Within GW (G₀W₀@r²SCAN), Ca2Ag3RuO6 (C2/m) is found to have a calculated smallest direct gap of 1.62 eV, a Z(VBM) of 0.70 and a quasi-particle pole strength at the conduction band bottom of 0.69.
BaAu4Sn (Cmcm) was studied in r2SCAN meta-GGA, where its L* equals 81, its a* coordinate in CIELAB color space equals 3, its CIE b* equals 8 and its C* (CIELAB color) equals 8.